DFT results

Within RPBE//r2SCAN+rVV10, the reaction O(surface) + 1/2 S2(g) → S(surface) + 1/2 O2(g) on initially clean amorphous HfO2 with 10.0 O atoms per nm² replaced by S (1.20 nm² supercell) (remark: not checked against measurements; a rebuilt layer, which a real surface needn't reach; one patch of a glass that a learned potential made; the slab may be too thin) is found to have a mean reaction energy between zero coverage and this coverage of 2.13 eV.
Within HSE06//r2SCAN+rVV10, the reaction 1/2 Cl2(g) → Cl(surface) on Si(111), with one Cl on each top Si atom, after adsorbing 10.4 Cl per nm² (1.15 nm² cell) (remark: r2SCAN+rVV10 missed its lab check on metals; a rebuilt layer, which a real surface needn't reach) is found to have a mean reaction energy between zero coverage and this coverage of -1.35 eV and a mean differential reaction energy over the coverage step from 6.9 per nm² to this coverage of -1.90 eV.